Calculated properties

Formula & Space group & System & Method & Remark & Result \\
\hline
Ta2S & - & Cl substituting for S in a sheet, 1 in 8 & hybrid DFT (HSE06) & doubtful & work function Φ 4.50 eV \\
IrPTe & Pbca, orthorhombic & - & r²SCAN+rVV10 & - & formation enthalpy -0.56 eV per atom \\
Ti2Ta2C3 & C2/m & (001) surface, 5.2 Å film & DFT (r2SCAN) & - & mean NN distance 2.106 Å; separation of the film's two opposite outermost atomic planes 3.599 Å; shortest nearest-neighbor distance 2.065 Å \\
karelianite (V2O3) & - & - & PBEsol+DMFT & - & long-time d-shell moment in the paramagnet (maximum over sites) 1.625 Bohr magnetons; largest instantaneous d-shell moment m_inst 2.060 Bohr magnetons \\
LaYGa2O6 & R32, rhombohedral & - & WC & - & electron band mass 0.51 m_e \\
MnCoSi2 & C2/m, monoclinic & - & hybrid DFT (HSE06) & - & calculated band-gap energy 0.00 eV \\
In3BiTe4 & I4/mmm, tetragonal & neutral Bi vacancy defect (v_Bi), simulation box of 32 atoms & hybrid DFT (HSE06) & - & density of electronic states g(E) within roughly 0.4 eV on either side of the Fermi level 0.424 states/eV per atom \\
Nb2WCrC2 & P4mm & - & DFT (PBEsol) & - & density of electronic states g(E) within roughly 0.4 eV on either side of the Fermi level 0.511 states/eV per atom \\
CaBe2Ge2-type CeNi2As2(100) surface & - & thickness t = 4.2 Å & hybrid DFT (HSE06) & - & work function Φ 4.25 eV \\
RuRh3 & Pm-3m & (311) surface, 9.1 Å film & r²SCAN+SOC & - & work function Φ 4.79 eV \\
Ac2VAlO6 & Fm-3m & Pb substituting for Al, 1 in 4 & DFT (r2SCAN) & - & ΔE_sub 9.61 eV \\
Fe2Ir3Zn(101) surface & P4/mmm, tetragonal & thickness t = 10.4 Å & DFT-LDA & - & density of electronic states g(E) within roughly 0.2 eV on either side of the Fermi level 1.082 states/eV per atom; spin polarization ratio near the Fermi energy -2.40 %; maximum spin magnetic moment on a single atom 2.861 Bohr magnetons \\